Calculated properties

* Mo(110) (clean surface), tricarbonyl(cycloheptatriene)molybdenum adsorbed on a full inhibitor layer of butanal (bound by butanal → C4H7O* + ½ H2; 5.9 per nm²), less one molecule per cell,, supercell area of 1.54 nm²: rev-vdW-DF2//r2SCAN+rVV10 (remark: not checked against measurements) molecular adsorption energy, E(surface + molecule) − E(surface) − E(molecule) -0.54 eV